Calculated properties

SCAN+rVV10 gives the (101) surface of ScAlN2 [P4/nmm] (11.5 Å film) a CBM depth below vacuum of 2.8 eV.
HSEsol gives the (11-20) surface plane of LaHfSbO₆ [P312] (8.1 Å thick layer) a CBM depth below vacuum of 3.6 eV.
WC predicts that the (11-20) surface plane of MgBe₂P₂ [P-3m1] (5.4 Å thick layer) has a CBM depth below vacuum of 4.4 eV.
LDA gives the (010) surface plane of Pb₃SnSe₂Te₂ [Cm] (8.8 Å thick layer) a CBM depth below vacuum of 4.0 eV.
r2SCAN+rVV10 predicts that the (110) surface of M-YTaO4 [C2/c] (4.7 Å film) has a CBM depth below vacuum of 1.5 eV.
HISS gives the (010) surface plane of ordered Sc₀.₂₅In₀.₂₅Al₀.₅N [C2/m] (7.6 Å thick layer) a CBM depth below vacuum of 3.7 eV.
HISS gives the (100) surface of MgC2 [P42/mnm] (3.9 Å film) a CBM depth below vacuum of 2.8 eV.
PBEsol gives the (110) surface plane of Sr₂MgSb₂ [Cmc2₁] (9.2 Å thick layer) a CBM depth below vacuum of 2.3 eV.
r2SCAN gives the (001) surface of NdAsO4 [I41/a] (8.6 Å film) a CBM depth below vacuum of 4.7 eV.
WC gives the (010) surface plane of ordered Ga₂Se₁.₅Te₁.₅ [Cm] (6.1 Å thick layer) a CBM depth below vacuum of 3.8 eV.
PBEsol gives the (100) surface plane of Cs₂AgAuCl₂Br₄ [I4/mmm] (7.5 Å thick layer) a CBM depth below vacuum of 5.0 eV.
r2SCAN+rVV10 predicts that the (001) surface of TlPO3 [P21/c] (12.1 Å film) has a CBM depth below vacuum of 2.5 eV.
r2SCAN+D3(BJ) predicts that a sheet of AgS2 [Fmmm] (1 layer) has a CBM depth below vacuum of 5.1 eV.
LAK predicts that the (001) surface plane of Pb₂HgS₃ [C2/m] (12.0 Å thick layer) has a CBM depth below vacuum of 3.3 eV.
PBEsol gives the (110) surface plane of germanium ditelluride [I-42d] (16.4 Å thick layer) a CBM depth below vacuum of 4.9 eV.
r2SCAN+D3(BJ) gives a 2D sheet of PdSnSe₄ [P2/m] (3-layer slab) a CBM depth below vacuum of 5.3 eV.
r2SCAN gives the (100) surface of BeCd2SeTe2 [I-4m2] (4.2 Å film) a CBM depth below vacuum of 3.3 eV.
HISS predicts that the (110) surface plane of ThIrBi [F-43m] (12.0 Å thick layer) has a CBM depth below vacuum of 3.6 eV.
SCAN gives the (110) surface of BaAg2SiSe2Te2 [Fmm2] (14.5 Å film) a CBM depth below vacuum of 3.8 eV.
HSE06 gives the (100) surface plane of Sr₃AsSb [Pmmn] (4.7 Å thick layer) a CBM depth below vacuum of 2.5 eV.
PBEsol gives a 2D sheet of ordered GeS₀.₂₅Se₀.₇₅ a CBM depth below vacuum of 3.4 eV.
HSE06+D3 predicts that a 2D sheet of Ge₂PtSe₂Te₂ [C2/m] (3-layer slab) has a CBM depth below vacuum of 4.8 eV.
HSEsol predicts that the (010) surface of MgInBr3 [Pnma] (7.8 Å film) has a CBM depth below vacuum of 2.8 eV.
r2SCAN+D3(BJ) predicts that a sheet of Ga8Te3Se5 [Cm] (2 layers) (remark: doubtful) has a CBM depth below vacuum of 4.2 eV.